According to DD-PBE0 on HSE06 geometries, the Cl_{O}–Sc_{Zr} pair in baddeleyite (zirconium(IV) oxide) (charge -1, spin 1/2, on the O site with 3 Zr at a mean 2.09 Å, about C1 symmetry, nucleus: Zr with 7 O at 2.07 to 2.28 Å, 3.14 Å from the atom with the most spin) (remark: hardly checked against measurements for such a metal; the orbital term is left out, and may be large; the isotropic part lacks core polarization) has a ⁹¹Zr dipolar hyperfine term T (A∥ = a_iso + 2T) of -6.95 MHz. At the r²SCAN on HSE06 geometries level, the Al_{Zr}–Sc_{Hf} pair in hafnium zirconate (Pc, monoclinic) (polar orthorhombic phase, Hf and Zr in alternate (001) planes, charge -1, spin 1/2, about C1 symmetry, nucleus: Zr with 7 O at 2.01 to 2.41 Å, 2.41 Å from the atom with the most spin) (remark: this charge is never the stable one; the isotropic part lacks core polarization; in a test radical the isotropic part was over 25% off the all-electron value) shows a ⁹¹Zr dipolar hyperfine term T (A∥ = a_iso + 2T) of 0.26 MHz.